r2SCAN+U+rVV10 shifted to the HSE06 gap predicts that CsLiFe2Cl8 (C2/m) has a refractive index extrapolated to infinite wavelength of 1.75, an ion-clamped dielectric constant of 3.07, a refractive index at 589 nm of 1.81, a long-wavelength birefringence of 0.019, a birefringence at 589 nm of 0.022 and an Abbe value of 16.
r2SCAN+rVV10 shifted to the HSE06 gap predicts that TlNbOBr4 (C2) has a refractive index extrapolated to infinite wavelength of 2.36, an ion-clamped dielectric constant of 5.59, a refractive index at 589 nm of 2.78, a long-wavelength birefringence of 0.298, a birefringence at 589 nm of 0.857 and an optical absorption edge at 1 μm⁻¹ (direct transitions only) of 2.13 eV.
r2SCAN shifted to the HSE06 gap+SOC predicts that RbHgIF2 (P21/m) has a refractive index extrapolated to infinite wavelength of 1.79, an ion-clamped dielectric constant of 3.21, a refractive index at 589 nm of 1.84, a long-wavelength birefringence of 0.262, a birefringence at 589 nm of 0.307 and an Abbe value of 19.
r2SCAN shifted to the HSE06 gap predicts that cesium hydroxide (CsOH) (Pnma) has a refractive index extrapolated to infinite wavelength of 1.66, an ion-clamped dielectric constant of 2.76, a refractive index at 589 nm of 1.68, a long-wavelength birefringence of 0.006, a birefringence at 589 nm of 0.007 and an Abbe value of 46.
r2SCAN shifted to the HSE06 gap predicts that Li2CdZnF6 (R3) has a refractive index extrapolated to infinite wavelength of 1.49, an ion-clamped dielectric constant of 2.21, a refractive index at 589 nm of 1.50, a long-wavelength birefringence of 0.011, a birefringence at 589 nm of 0.011 and an Abbe value of 83.
r2SCAN+rVV10 shifted to the HSE06 gap predicts that C13H20BrNO2 (P-1) has a refractive index extrapolated to infinite wavelength of 1.69, an ion-clamped dielectric constant of 2.86, a refractive index at 589 nm of 1.72, a long-wavelength birefringence of 0.201, a birefringence at 589 nm of 0.234 and an Abbe value of 27.
r2SCAN shifted to the HSE06 gap+SOC predicts that Ba2Sr2Bi2Se (I4/mmm) has a refractive index extrapolated to infinite wavelength of 3.29, an ion-clamped dielectric constant of 10.8, a refractive index at 589 nm of 3.07, a long-wavelength birefringence of 0.274, a birefringence at 589 nm of 0.340 and an optical absorption edge at 1 μm⁻¹ (direct transitions only) of 0.62 eV.
r2SCAN shifted to the HSE06 gap gives Yb(CH3ON)2(HCO2)3 (C2) a refractive index extrapolated to infinite wavelength of 1.55, an ion-clamped dielectric constant of 2.41, a refractive index at 589 nm of 1.57, a long-wavelength birefringence of 0.031, a birefringence at 589 nm of 0.030 and an Abbe value of 63.
r2SCAN+U shifted to the HSE06 gap gives BiCr2TaO8 (Cmmm) a refractive index extrapolated to infinite wavelength of 2.45, an ion-clamped dielectric constant of 6.00, a refractive index at 589 nm of 2.73, a long-wavelength birefringence of 0.239, a birefringence at 589 nm of 0.608 and an optical absorption edge at 1 μm⁻¹ (direct transitions only) of 1.63 eV.
r2SCAN+rVV10 shifted to the HSE06 gap predicts that RbHgUCl6 (P-31c) has a refractive index extrapolated to infinite wavelength of 2.03, an ion-clamped dielectric constant of 4.10, a refractive index at 589 nm of 1.23, a long-wavelength birefringence of 0.080, a birefringence at 589 nm of 0.554 and an optical absorption edge at 1 μm⁻¹ (direct transitions only) of 1.49 eV.
r2SCAN+U+rVV10 shifted to the HSE06 gap gives Cs3CoCl7 (P21/c) a refractive index extrapolated to infinite wavelength of 2.15, an ion-clamped dielectric constant of 4.62, a refractive index at 589 nm of 2.66, a long-wavelength birefringence of 0.158, a birefringence at 589 nm of 1.430 and an optical absorption edge at 1 μm⁻¹ (direct transitions only) of 1.30 eV.
r2SCAN+rVV10 shifted to the HSE06 gap predicts that SrCuPS4 (I-4) has a refractive index extrapolated to infinite wavelength of 2.27, an ion-clamped dielectric constant of 5.17, a refractive index at 589 nm of 2.40, a long-wavelength birefringence of 0.201, a birefringence at 589 nm of 0.226 and an Abbe value of 13.
r2SCAN+U shifted to the HSE06 gap predicts that KSrVF6 (P-31c) has a refractive index extrapolated to infinite wavelength of 1.42, an ion-clamped dielectric constant of 2.01, a refractive index at 589 nm of 1.43, a long-wavelength birefringence of 0.030, a birefringence at 589 nm of 0.031 and an Abbe value of 82.
r2SCAN+rVV10 shifted to the HSE06 gap predicts that KNaAs3 (Fmmm) has a refractive index extrapolated to infinite wavelength of 3.44, an ion-clamped dielectric constant of 11.8, a refractive index at 589 nm of 2.22, a long-wavelength birefringence of 1.634, a birefringence at 589 nm of 1.064 and an optical absorption edge at 1 μm⁻¹ (direct transitions only) of 0.78 eV.
r2SCAN+rVV10 shifted to the HSE06 gap gives C18H11ClN2S (P-1) a refractive index extrapolated to infinite wavelength of 1.88, an ion-clamped dielectric constant of 3.55, a refractive index at 589 nm of 1.95, a long-wavelength birefringence of 0.379, a birefringence at 589 nm of 0.445 and an Abbe value of 16.
r2SCAN+rVV10 shifted to the HSE06 gap gives Tl4BiF7 (C2/m) a refractive index extrapolated to infinite wavelength of 1.95, an ion-clamped dielectric constant of 3.80, a refractive index at 589 nm of 2.02, a long-wavelength birefringence of 0.123, a birefringence at 589 nm of 0.159 and an Abbe value of 18.
r2SCAN+rVV10 shifted to the HSE06 gap predicts that FrTlCl3 (Fm-3m) has a refractive index extrapolated to infinite wavelength of 2.08, an ion-clamped dielectric constant of 4.32, a refractive index at 589 nm of 3.01, an optical absorption edge at 1 μm⁻¹ (direct transitions only) of 2.20 eV, a calculated optical absorption onset relative to Eg of 0.66 eV and an optical absorption edge at 10 μm⁻¹ (direct transitions only) of 2.20 eV.
r2SCAN shifted to the HSE06 gap predicts that DyTmAg2Se4 (Cmm2) has a refractive index extrapolated to infinite wavelength of 2.75, an ion-clamped dielectric constant of 7.56, a refractive index at 589 nm of 3.06, a long-wavelength birefringence of 0.076, a birefringence at 589 nm of 0.044 and an optical absorption edge at 1 μm⁻¹ (direct transitions only) of 2.36 eV.
r2SCAN+rVV10 shifted to the HSE06 gap predicts that C7H7N2NdO8 (P-1) has a refractive index extrapolated to infinite wavelength of 1.71, an ion-clamped dielectric constant of 2.93, a refractive index at 589 nm of 1.74, a long-wavelength birefringence of 0.275, a birefringence at 589 nm of 0.300 and an Abbe value of 33.
r2SCAN shifted to the HSE06 gap gives KCuF5 (Immm) a refractive index extrapolated to infinite wavelength of 2.19, an ion-clamped dielectric constant of 4.82, a refractive index at 589 nm of 2.76, a long-wavelength birefringence of 0.945, a birefringence at 589 nm of 1.956 and an optical absorption edge at 1 μm⁻¹ (direct transitions only) of 2.66 eV.
r2SCAN shifted to the HSE06 gap gives CdZr4(PO4)6 (R-3) a refractive index extrapolated to infinite wavelength of 1.67, an ion-clamped dielectric constant of 2.80, a refractive index at 589 nm of 1.69, a long-wavelength birefringence of 0.013, a birefringence at 589 nm of 0.014 and an Abbe value of 48.
r2SCAN shifted to the HSE06 gap predicts that t-CPPD (Ca2P2O7·2H2O) has a refractive index extrapolated to infinite wavelength of 1.57, an ion-clamped dielectric constant of 2.47, a refractive index at 589 nm of 1.58, a long-wavelength birefringence of 0.015, a birefringence at 589 nm of 0.015 and an Abbe value of 80.
r2SCAN+rVV10 shifted to the HSE06 gap predicts that Tl2ScGaCl6 (R-3) has a refractive index extrapolated to infinite wavelength of 2.02, an ion-clamped dielectric constant of 4.09, a refractive index at 589 nm of 2.10, a long-wavelength birefringence of 0.037, a birefringence at 589 nm of 0.040 and an Abbe value of 18.
r2SCAN shifted to the HSE06 gap gives MgTiNi2Sb2 (I-42d) a refractive index extrapolated to infinite wavelength of 4.45, an ion-clamped dielectric constant of 19.8, a refractive index at 589 nm of 4.47, a long-wavelength birefringence of 0.027, a birefringence at 589 nm of 0.691 and an optical absorption edge at 1 μm⁻¹ (direct transitions only) of 1.08 eV.